compound, symmetry, case, theory, remark, result
Al(CH3)2(a) + MoCl4(a) → Al(CH3)2Cl(a) + MoCl3(a) on a Mo(110) surface, -, -, rev-vdW-DF2, "this method missed its lab check; close to its periodic image, so may depend on the cell's size; only an estimate, as no saddle converged; the top lies below the separated reactants or products", E_a relative to separately adsorbed reactants 0.12 eV
gas-phase dissociation SeMe(SMe) → SeMe + SMe, -, -, PBE0-D3(BJ)//ωB97X-D3(BJ), not checked against measurements, "bond strength (BDE, 0 K) 2.39 eV"
"F atom transfer from adsorbed Al(CH3)F to the Al-terminated Al3Ti(110) surface, leaving Al(CH3)*", -, -, rev-vdW-DF2, this method puts whole depositions too far uphill, "reaction energy relative to isolated adsorbed species, without coadsorbate interactions 0.44 eV"
amorphous InGaZnO4, -, "Ga atom (with a share of the trapped electrons; neighbours O at 1.86, 1.86 and 1.94 Å; nearest metal Ga at 2.46 Å; 3.51 Å from the defect) at an O vacancy holding one H (charge -1; as H on metal; the missing O was bonded to 2 In and 2 Zn; nearest metals In at 2.0 Å, Zn at 2.0 Å, In at 2.5 Å, Zn at 2.8 Å and Ga at 3.6 Å)", LAK on r2SCAN geometries, "such values missed their lab check; a learned potential made the glass; it may ionize in a larger cell; metals trap two of the electrons, and in HSE06 such forms are almost never as stable as charge +1; the sign means little, as η is near 1", NQCC C_Q for Ga-71 -20.5 MHz; η (EFG) 0.85
amorphous In-Ga-Zn oxide (In:Ga:Zn = 1:3:6), -, "O atom (neighbours Zn at 1.90 Å (which has 5 O), Zn at 1.91 Å (4 O), Zn at 1.97 Å (4 O), Zn at 2.02 Å (4 O)), defect-free, quenched sample 4, rearranged to a lower form, 1 eV broadening, energy scale calibrated to ZnO's measured peak", LAK with a full core hole on r2SCAN geometries, such values missed their lab check; a learned potential made the glass, "oxygen K-edge XAS onset (0.25 Mb cross-section threshold) 532.20 eV; O K-edge absorption centroid position in the 528–548 eV window 538.81 eV; photon energy of the 1st of 4 absorption maxima at the oxygen K edge 534.1 eV; energy position of oxygen K-edge XANES peak 2 of 4 536.5 eV; position of the 3rd of 4 oxygen K-edge X-ray absorption peaks 538.5 eV; X-ray absorption peak energy E_p (O K edge, 4th of 4 peaks) 546.3 eV"
Si–O bond cleavage in SiF3-OSi(OH)3 (a cluster model of SiO2) by aqueous NH2OH attacking through its O atom, -, "plus 3 explicit H2O, etchant conc. 1 M, proceeding associatively", PBE0-D3(BJ)/SMD//B3LYP-D4, this method missed its lab check; a lower path may exist, "Gibbs energy of activation at 25 °C taken as the largest increase from the reactants or any preceding minimum 48.0 kJ mol⁻¹; log₁₀(k_TST/s⁻¹) per bond (25 °C, [etchant] = 1 M) 4.4"
"dimerized (100) face of Si0.5Ge0.5 (2×1 reconstruction, every dimer atom singly H-terminated)", -, "reaction Si-H* + Ge2H6 → Si-GeH2(GeH3)* + H2, supercell area of 1.22 nm²", r2SCAN+rVV10, this method missed its lab check on barriers; one random arrangement of the alloy, ΔE‡ (from the adsorbed state) 2.21 eV; saddle-point energy relative to the isolated reactants 1.84 eV
gaseous Nb(vinyl)Cl4, -, name: tetrachloro(vinyl)niobium, ωB97X-D3(BJ), -, distance between the central Nb atom and a coordinating C atom 2.115 angstrom; smallest niobium–chlorine internuclear separation (central atom to ligand) 2.262 angstrom; longest Nb–Cl distance from the central atom to a ligand 2.307 angstrom; smallest C–Nb–Cl bond angle 82 degrees; widest angle at niobium between Nb–C and Nb–Cl bonds 120 degrees; smallest angle subtended at niobium by two bonded chlorine atoms 93 degrees
gas-phase ligand-exchange reaction TaF5 + SiH2Cl2 → TaHF4 + SiHCl2F, -, -, ωB97X-D3(BJ), -, molar activation entropy from infinitely separated reactants along the singlet reaction path at 1 bar and 298 K -170.3 J/(mol K); ZPE correction to the singlet barrier height measured from the isolated reactants 6.1 kJ mol⁻¹
AlSb (aluminium antimonide), -, "Sb-site B, q = -2", HSE06 hybrid DFT, -, direction-independent on-site spring constant k of boron 12.5 eV/Å²
gas-phase reaction CF3I → CF3 + I, -, -, a collision-limit estimate on CCSD(T)//PBE0-D3(BJ), not checked against measurements, "maximum possible log10 k∞ at 200 °C, k∞ in s⁻¹ -7.4; maximum possible log10 k∞ at 300 °C, k∞ in s⁻¹ -3.2; maximum possible log10 k∞ at 400 °C, k∞ in s⁻¹ -0.2"
splitting of a free CrBr3 molecule into neutral CrBr2 and Br fragments, -, -, CCSD(T)//ωB97X-D3(BJ), not checked against measurements; some of this molecule's thresholds have a large triples correction, "bond strength (BDE, 0 K) 2.27 eV"
clean (110)-oriented GaAs surface, -, "reaction AsH3(g) → AsH2* + H* (dissociative adsorption; AsH2 goes to the Ga atom and H to the As atom) at two bonded surface atoms (bare Ga and bare As), surface supercell of 1.35 nm²", r2SCAN+rVV10, this method missed its lab check on barriers, transition-state energy relative to the adsorbed state 1.19 eV; energy of the transition state above the separated reactants 0.53 eV; backward reaction barrier 1.26 eV
antipolar orthorhombic HfO2 (space group Pbca) with substitutional tin at 3.12% of cation sites and charge-uncompensated vacancies at 3.12% of O sites, -, "cell and ions relaxed to zero stress, single Hf31SnO62 SQS cell", r2SCAN meta-GGA, not checked against measurements, "pseudocubic lattice parameter, shortest axis 5.000 angstrom; b_pc (a_pc ≤ b_pc ≤ c_pc) 5.070 angstrom; longest pseudocubic lattice parameter 5.232 angstrom"
gaseous IrClBr2, -, name: dibromochloroiridium, ωB97M-V//ωB97X-D3(BJ), -, GS spin multiplicity 3
SiC (carborundum), P6_3mc, "single Shockley fault with Zhdanov notation (3,1) on (0001), 4H crystal, layers counted towards the silicon face in Zhdanov notation, mobile electrons at 10×10²⁰ e⁻/cm³", HSE06 on r2SCAN geometries, not checked against measurements; the cell has little or no gap, fault energy per unit area -44.4 mJ/m²